crystal & case & method & κ$_C$/(κ$_P$ + κ$_C$) at T = 300 K (MLIP-based phonon BTE, mass substitution on one element) [%] & relative contribution of four-phonon processes to the scattering of heat-carrying modes at 300 K, from the Boltzmann transport equation with a machine-learned potential and one element's atomic mass modified [%] & κ-weighted median phonon MFP at 300 K with mass substitution on one element (Boltzmann transport, ML force field) [nm] & a-axis phonon thermal conductivity κ$_{ph}$ at T = 300 K (Boltzmann transport, machine-learned force field, one element's mass artificially changed) [W/(m·K)] & lattice thermal conductivity along the b axis at 300 K from the Boltzmann transport equation using a machine-learning potential with the atomic mass of one element changed [W/(m·K)] & κ$_{lat}$,c (300 K, BTE, ML potential, mass substitution on one element) [W/(m·K)] \\
\hline
orthorhombic perovskite lanthanum scandium oxide & temperature: 300, mass of: La, mass: 70.9 & Boltzmann equation in PET-MAD, on a structure that the potential relaxed and DFT didn't, with La's mass set to 70.9 & 11 & 9 & 22.7 & 4.14 & 5.52 & 5.63 \\